At the r2SCAN meta-GGA level, Ag3Sb (Pmm2) (biaxial ε∥ = +1%, (100) plane) shows a longest distance from Ag to its first shell of neighbours of 3.230 Å and a strain normal to the (100) plane of -1.155 %.
At the DFT (PBEsol) level, Zr3Ag3Hg2 (Pmm2) shows a longest distance from Ag to its first shell of neighbours of 3.106 Å.
At the DFT (PBEsol) level, AgIn4AuSn4 (C2) (biaxial ε∥ = +0.8%, (010) plane) shows a longest distance from Ag to its first shell of neighbours of 2.882 Å and a strain normal to the (010) plane of -0.884 %.
At the DFT (PBEsol) level, Ag5CuSn2 (Pmm2) (-0.75% uniaxial strain parallel to [100]) shows a longest distance from Ag to its first shell of neighbours of 3.020 Å and a mean transverse strain of 0.261 %.
At the DFT (PBEsol) level, AgInSTe (I212121) (-0.75% uniaxial strain parallel to [010]) shows a longest distance from Ag to its first shell of neighbours of 2.760 Å and a mean transverse strain of 0.338 %.
According to DFT (PBEsol), Ag3Cd (Pnnm) (biaxial ε∥ = -1%, (100) plane) has a longest distance from Ag to its first shell of neighbours of 2.913 Å and a strain normal to the (100) plane of 1.073 %.
At the DFT (PBEsol) level, Ag5AuIn2 (C222) shows a longest distance from Ag to its first shell of neighbours of 2.949 Å.
According to r2SCAN meta-GGA, AuAg2Bi2 (Cmce) (+1.2% biaxial strain in the (100) plane) has a longest distance from Ag to its first shell of neighbours of 3.012 Å and a strain normal to the (100) plane of -1.678 %.
At the DFT (PBEsol) level, MoAg (Cmmm) shows a longest distance from Ag to its first shell of neighbours of 2.937 Å.
At the DFT (PBEsol) level, Au3Ag3Sn2 (Pmm2) (+1.6% uniaxial strain along [010]) shows a longest distance from Ag to its first shell of neighbours of 3.076 Å and a mean transverse strain of -0.547 %.
According to DFT (PBE), Na3Ag2Cl5 (C2/m) (-0.75% uniaxial strain parallel to [001]) has a longest distance from Ag to its first shell of neighbours of 2.816 Å and a mean transverse strain of 0.265 %.
At the r2SCAN meta-GGA level, Ag6GaSb (Pmm2) (-2.25% uniaxial strain parallel to [100]) shows a longest distance from Ag to its first shell of neighbours of 3.253 Å and a mean transverse strain of 0.962 %.
At the DFT (PBEsol) level, Ag2S (Cmcm) (+3% uniaxial strain along [100]) shows a longest distance from Ag to its first shell of neighbours of 2.644 Å and a mean transverse strain of -2.068 %.
At the DFT (PBE) level, AgLiTa2O6 (Cmmm) (at 3 GPa) shows a longest distance from Ag to its first shell of neighbours of 2.741 Å and a change in volume of -1.849 %.
According to r2SCAN meta-GGA, Ag11CuSn4 (Fmm2) (biaxial ε∥ = +1.5%, (010) plane) has a longest distance from Ag to its first shell of neighbours of 3.106 Å and a strain normal to the (010) plane of -1.537 %.
At the r2SCAN meta-GGA level, Au4AgIn2Sn (Pmm2) shows a longest distance from Ag to its first shell of neighbours of 3.042 Å.
According to DFT (PBEsol), WTaAg2 (Imm2) has a longest distance from Ag to its first shell of neighbours of 3.340 Å.
At the r2SCAN meta-GGA level, Ag4Bi (Ccce) (under an applied pressure of 1.5 GPa) shows a longest distance from Ag to its first shell of neighbours of 2.939 Å and a change in volume of -1.864 %.
At the DFT (PBE) level, Ag7CuNi4Sn4 (Pm) (biaxial ε∥ = -2%, (010) plane) shows a longest distance from Ag to its first shell of neighbours of 3.101 Å and a strain normal to the (010) plane of 2.105 %.
According to DFT (PBEsol), Li3Ag2F5 (Immm) (biaxial ε∥ = -0.8%, (001) plane) has a longest distance from Ag to its first shell of neighbours of 2.624 Å and a strain normal to the (001) plane of 0.667 %.
At the DFT (PBE) level, CoAgCu3 (Imm2) (-1% uniaxial strain along [010]) shows a longest distance from Ag to its first shell of neighbours of 2.752 Å and a mean transverse strain of 0.463 %.
According to r2SCAN meta-GGA, AuAg2In2 (Aea2) (under an applied pressure of 8 GPa) has a longest distance from Ag to its first shell of neighbours of 3.114 Å and a change in volume of -8.426 %.
At the DFT (PBEsol) level, AgIn2Sn2 (Fmm2) (under an applied pressure of 2 GPa) shows a longest distance from Ag to its first shell of neighbours of 3.521 Å and a change in volume of -3.239 %.
At the DFT (PBEsol) level, Ag2O3 (Fdd2) shows a longest distance from Ag to its first shell of neighbours of 2.036 Å.
At the r2SCAN meta-GGA level, AgIn (C2/m) (-1.2% biaxial strain in the (001) plane) shows a longest distance from Ag to its first shell of neighbours of 3.521 Å and a strain normal to the (001) plane of 0.800 %.
At the DFT (PBEsol) level, MgAgCu (Imma) (-2% uniaxial strain parallel to [010]) shows a longest distance from Ag to its first shell of neighbours of 3.080 Å and a mean transverse strain of 0.748 %.
According to DFT (PBEsol), AgInCuSn (Pm) (under an applied pressure of 6 GPa) has a longest distance from Ag to its first shell of neighbours of 3.283 Å and a change in volume of -6.717 %.
According to DFT (PBEsol), MoNbAg2Al4 (Pmm2) (biaxial ε∥ = -1.6%, (100) plane) has a longest distance from Ag to its first shell of neighbours of 2.905 Å and a strain normal to the (100) plane of 2.002 %.
According to DFT (PBE), Na5AgF6 (P2/m) (+2.4% uniaxial strain along [100]) has a longest distance from Ag to its first shell of neighbours of 2.507 Å and a mean transverse strain of -0.677 %.
According to DFT (PBE), ordered AgCl0.5Br0.5 (Imma) (biaxial ε∥ = +1.2%, (001) plane) has a longest distance from Ag to its first shell of neighbours of 2.930 Å and a strain normal to the (001) plane of -1.632 %.
According to DFT (PBE), epsilon-Ag3Sn (biaxial ε∥ = +2.4%, (010) plane) has a longest distance from Ag to its first shell of neighbours of 3.135 Å and a strain normal to the (010) plane of -2.077 %.
At the DFT (PBEsol) level, Co3Ag (Pmmm) shows a longest distance from Ag to its first shell of neighbours of 2.683 Å.